Task: estimate the r2SCAN result for a Zn atom (with a share of the trapped electrons; neighbours O at 1.98 and 1.98 Å; H at 1.94 Å; nearest metal Ga at 2.49 Å; 1.23 Å from the defect) at an O vacancy holding one H (charge -1; as H on metal; the missing O was bonded to 1 Ga and 2 Zn; nearest metals Zn at 1.2 Å, Zn at 1.8 Å, Ga at 1.9 Å, Zn at 3.3 Å and Ga at 3.8 Å) in low-density amorphous InGaZnO4 (5.53 g/cm³) (remark: such values missed their lab check; a learned potential made the glass; it may ionize in a larger cell; metals trap two of the electrons, and in HSE06 such forms are almost never as stable as charge +1).
Answer: ⁶⁷Zn quadrupole coupling C_Q (eQV_zz/h) 18.4 MHz and η_Q 0.13

Task: estimate the r2SCAN result for a Zn atom (bonded to 5 O; 2.59 Å from the defect) at interstitial H (charge +1; as a hydroxyl; nearest metals Ga at 2.3 Å, Zn at 2.4 Å, Ga at 2.5 Å, Ga at 2.5 Å and Zn at 2.6 Å) in amorphous Ga-Zn oxide (Ga:Zn = 2:1) (remark: such values missed their lab check; a learned potential made the glass).
Answer: ⁶⁷Zn quadrupole coupling C_Q (eQV_zz/h) 26.0 MHz and η_Q 0.37

Q: What does r2SCAN give for a Zn atom (with a share of the trapped electrons; neighbours O at 1.93, 1.98 and 1.99 Å; nearest metal Ga at 2.47 Å; 1.51 Å from the defect) at an O vacancy (charge 0; the missing O was bonded to 1 Ga and 2 Zn; nearest metals Ga at 1.5 Å, Zn at 1.5 Å, Zn at 2.1 Å, Ga at 3.2 Å and Zn at 3.4 Å) in a-Ga-Zn-O (cation ratio Ga:Zn = 1:2) (remark: such values missed their lab check; a learned potential made the glass)?
A: The ⁶⁷Zn quadrupole coupling C_Q (eQV_zz/h) is 9.7 MHz and the η_Q is 0.13.

Q: What does r2SCAN give for a Zn atom (bonded to 4 O; 3.27 Å from the defect) at an O vacancy (charge 0; the missing O was bonded to 1 In and 2 Zn; nearest metals Zn at 1.6 Å, Zn at 1.6 Å, In at 1.9 Å, Zn at 3.3 Å and Zn at 3.4 Å) in amorphous In-Zn oxide (In:Zn = 1:2) (remark: such values missed their lab check; a learned potential made the glass)?
A: The ⁶⁷Zn quadrupole coupling C_Q (eQV_zz/h) is 25.7 MHz and the η_Q is 0.64.